Computed values

Within DFT (LDA), MgZnPb2Br8 in C2/m is found to have a directionally averaged hole effective mass (harmonic mean) of 0.654 m0, a max. Γ phonon freq. (computed cell) of 252.8 1/cm and an energy relative to the composition-weighted average of MgPbBr4 and ZnPbBr4 in their P2/m forms of 0.200 meV atom⁻¹.